We ran r²SCAN+rVV10 on CdGaTe2I (Cm) and found that its modulus of rigidity is 13 GPa and its Young's modulus (Y) is 32 GPa.
When NaTcO(AsO4) (Pnma) is calculated with r²SCAN, the modulus of rigidity is 63 GPa and the Young's modulus (Y) is 161 GPa.
When CoIrZn2 (I4/mmm) is calculated with r²SCAN, the modulus of rigidity is 65 GPa and the Young's modulus (Y) is 174 GPa.
When VCo3Pd2 (C2/m) is calculated with r²SCAN, the modulus of rigidity is 79 GPa and the Young's modulus (Y) is 207 GPa.
When Mg3Pd5Ti3O19 (P-1) is calculated with r²SCAN+U, the modulus of rigidity is 58 GPa and the Young's modulus (Y) is 144 GPa.
When Fe2O(PO4) (C2/c) is calculated with r²SCAN+U, the modulus of rigidity is 69 GPa and the Young's modulus (Y) is 183 GPa.
When NaMnP (R-3m) is calculated with r²SCAN, the modulus of rigidity is 32 GPa and the Young's modulus (Y) is 76 GPa.
We ran r²SCAN on SrYAlTiO6 (P21) and found that its modulus of rigidity is 114 GPa and its Young's modulus (Y) is 285 GPa.
We ran r²SCAN on Hf2Ta2B2C3 (P-3m1) and found that its modulus of rigidity is 228.1 GPa and its Young's modulus (Y) is 541 GPa.
When LiAlH4 (P2/c) is calculated with r²SCAN, the modulus of rigidity is 32 GPa and the Young's modulus (Y) is 75 GPa.
When MoAsO4 (P2_1/c) is calculated with r²SCAN+U, the modulus of rigidity is 27 GPa and the Young's modulus (Y) is 71 GPa.
When FeNiAl2 (Fm-3m) is calculated with r²SCAN, the modulus of rigidity is 106 GPa and the Young's modulus (Y) is 257 GPa.
We ran r²SCAN on MgB2N2 (R-3m) and found that its modulus of rigidity is 238 GPa and its Young's modulus (Y) is 547 GPa.
When Ni3Ga2As (Pnma) is calculated with r²SCAN, the modulus of rigidity is 56.2 GPa and the Young's modulus (Y) is 149 GPa.
When Ir3In3B (P-62m) is calculated with r²SCAN+rVV10, the modulus of rigidity is 85 GPa and the Young's modulus (Y) is 221 GPa.
When Sb2O5 (C2/c) is calculated with r²SCAN+rVV10, the modulus of rigidity is 91 GPa and the Young's modulus (Y) is 229 GPa.
We ran r²SCAN on NbCrMnAl5 (I4mm) and found that its modulus of rigidity is 100 GPa and its Young's modulus (Y) is 240 GPa.
We ran r²SCAN on HfMnB4 (Pbam) and found that its modulus of rigidity is 208 GPa and its Young's modulus (Y) is 485 GPa.
When LiAl2H7 (C2/c) is calculated with r²SCAN, the modulus of rigidity is 41 GPa and the Young's modulus (Y) is 92 GPa.
When ponomarevite (K4Cu4OCl10) is calculated with r²SCAN+U, the modulus of rigidity is 7 GPa and the Young's modulus (Y) is 19 GPa.
We ran r²SCAN on YAl3O6 (Pc) and found that its modulus of rigidity is 71.3 GPa and its Young's modulus (Y) is 187 GPa.
We ran r²SCAN on WFe (P6_3/mmc) and found that its modulus of rigidity is 70 GPa and its Young's modulus (Y) is 191 GPa.
When KNiP2O7 (P2_1/c) is calculated with r²SCAN, the modulus of rigidity is 42 GPa and the Young's modulus (Y) is 104 GPa.
When Be2AlO2N (R3m) is calculated with r²SCAN, the modulus of rigidity is 189 GPa and the Young's modulus (Y) is 448 GPa.